Simulation summary

PdPbF6 (R-3), +2% biaxial strain in the (0001) plane / r2SCAN (remark: doubtful: two programs disagree under PBEsol) / lattice parameter a: 5.415 Å
Ba2ScAsS3O3 (No. 42) / rVV10 (remark: doubtful: it includes the strain energy of another functional's geometry) / enthalpy of mixing ΔH_mix from the Fm-3m end members Ba2ScAsO6 and Ba2ScAsS6: 167.8 meV atom⁻¹